the reaction SiH2SiH2* → 2 SiH2* on Si/Ti-terminated C54-TiSi2(131) (axes a < b < c) was studied in RPBE//rev-vdW-DF2 (remark: not checked against measurements), where its surface reaction energy ΔE, each adsorbate in its own cell equals -0.90 eV.

Within r2SCAN+rVV10, the reaction N-H* + Ru(cymene)(chd) → N-Ru(cymene)(chd·H)* (Ru(cymene)(chd) = (1,3-cyclohexadiene)(p-cymene)ruthenium) on a-Si3N4 surface bearing 4.3 NH2 groups and 4.3 NH groups per nm² (A = 1.16 nm² per cell) (remark: not checked against measurements; its edge-sharing tetrahedra may be unusually reactive; one patch of a glass that a learned potential made; the slab has a lower form) is found to have a ΔE_rxn (separated reactants → adsorbed products) of -0.17 eV.